Formula & Case & Functional & Remark & Onset of the O K-edge absorption (where the cross-section reaches 0.25 Mb) [eV] & Centroid of the O K-edge absorption (over 528 to 548 eV) [eV] & Peak energy of the O K-edge absorption (1st of 4 peaks) [eV] & Peak energy of the O K-edge absorption (2nd of 4 peaks) [eV] & Peak energy of the O K-edge absorption (3rd of 4 peaks) [eV] & Peak energy of the O K-edge absorption (4th of 4 peaks) [eV] \\
\hline
reduced-density amorphous InGaZnO₄ (ρ = 5.53 g cm⁻³) & O atom (of a hydroxyl; neighbours Zn at 2.05 Å (which has 4 O), In at 2.12 Å (5 O); H at 0.967 Å; 0.97 Å from the defect) at interstitial H (charge +1; as a hydroxyl; nearest metals In at 2.5 Å, Zn at 2.6 Å, Zn at 2.8 Å, Ga at 2.9 Å and Zn at 3.2 Å), 1 eV broadening, energy scale calibrated to ZnO's measured peak & LAK with a full core hole on r²SCAN geometries & such values missed their lab check; a learned potential made the glass & 532.76 & 539.01 & 534.9 & 537.7 & 540.4 & 546.5 \\